First-principles data

WMo2Re2S10, sheet, +3.6% biaxial strain in its plane by PET-OMat-S (machine-learned potential) → energy relative to the unstrained cell 33.42 meV/atom, mean in-plane stress, positive in tension 4.720 N/m
SnPI (space group Cm, monoclinic), +2.25% shear deformation between [010] and [001] by PBEsol → mean distance to the nearest neighbour 2.694 Å, shortest distance from Sn to its first shell of neighbours 2.524 Å, longest distance from Sn to its first shell of neighbours 2.618 Å
rock salt rubidium chloride (space group Fm-3m, cubic) by GW (G₀W₀@PBE) → calculated band gap 7.76 eV [measured: band gap 8.2 eV (rocksalt, 80 K, direct, Γ15(3/2)-Γ1 interband threshold, optical absorption)]
InTe, sheet by HSE06 → calculated band gap 2.42 eV
Cd4SeTe3 (space group P3m1, trigonal), (0001) in-plane biaxial strain of -2% by bond-order (force field) → volume 31.5 Å³ per atom
SnCdO2 (space group Aem2, orthorhombic) by rev-vdW-DF2 → hole mass (harmonic mean over directions) 1.147 m_e
Be4AgZn (space group F-43m) by PBEsol → volume 10.0 Å³ per atom
MnCoNi6 (space group Pmm2, orthorhombic) by PBE → density of states within about 0.2 eV of the Fermi level 1.190 states/eV per atom, spin polarisation near the Fermi level -63.60 %, largest spin moment on one atom 3.226 μB
AgInSeS (space group I2_12_12_1, orthorhombic) by PBEsol → volume 25.5 Å³ per atom
Hf2GeSiO8 (space group Cmmm, orthorhombic) by MACE-MPA-0 (machine-learned potential) → volume 10.7 Å³ per atom
InGa3Te4 (space group P3m1) by PET-OMat-S+D3(BJ) (machine-learned potential) → bulk modulus 28 GPa
Y5InN6 (space group P2/m) by PBEsol → mean electron mass 0.23 electron masses
nitratine (NaNO3) (space group R-3c), at 8 GPa by PBEsol (remark: doubtful) → hole mass (harmonic mean over directions) 6.611 m_e
Ti4Nb4Si5Ge3 (space group Pm, monoclinic), ε = +1.5% along [100], all other strain components zero by PBEsol → density of states within about 0.4 eV of the Fermi level 0.561 states/eV per atom, energy relative to the unstrained cell 1.905 meV/atom, uniaxial stress, positive in tension 2.857 GPa
potassium bromide (space group Pm-3m, cubic) by r²SCAN+D4 → energy relative to the rocksalt structure 46.48 meV/atom
wurtzite silicon carbide, (0001) in-plane biaxial strain of -1.5% by LAK → energy relative to the unstrained cell 9.623 meV/atom, mean in-plane stress, positive in tension -10.04 GPa